DFT (r2SCAN) gives a Si dangling bond (backed by three Si, a centre of the Pb family) near the interface of Si(001)/Si$_4$O$_5$N$_2$ interface (0.9 Å into the Si from interface 1, total charge 0, reaction: Si• + HF → Si-F + H) (remark: one path at one site in one model; not checked against measurements) a reaction energy at infinite separation of reactants and products of 0.72 eV.